{"compound": "In₂GaAl₃Sb₆", "space_group": "C222, no. 21", "method": "r2SCAN", "lattice parameter along the a axis [angstrom]": 6.295, "b-axis lattice constant [angstrom]": 18.88, "lattice constant c [angstrom]": 6.288, "ρ_calc [g/cm3]": 4.937, "average nearest-neighbor distance [angstrom]": 2.699}